Formula & Symmetry & Method & Computed band gap [eV] \\
\hline
trigonal BiSbSe$_2$S & P3m1 & hybrid DFT (HSE06) & 1.03 \\
monoclinic Na$_2$ZnSiTe$_4$ & C2 & hybrid DFT (HSE06) & 2.16 \\
monoclinic RbNbOI$_4$ & C2 & HSE06 with spin-orbit coupling & 1.33 \\
Zr2N2Se & P63/mmc & DD-r²SCANH with spin-orbit coupling & 1.23 \\
orthorhombic Na$_2$PtSe$_2$ & Cmc2$_1$ & DFT (r2SCAN) & 1.15 \\
CaCo2Si2 & I4/mmm & r²SCAN+rVV10 & 0.00 \\
InGaTe2 & I4/mcm & HSE06+D3 & 0.00 \\
rhombohedral Zr$_4$InC$_3$ & R$\bar{3}$m & DFT (r2SCAN) & 0.00 \\